DFT results

Compound & Symmetry & Functional & Lowest optical phonon at the zone centre (negative if imaginary) [cm⁻¹] \\
\hline
Mn4Zn3GaSi4 & Amm2 & PET-OMat-S (machine-learned potential) & 100.4 \\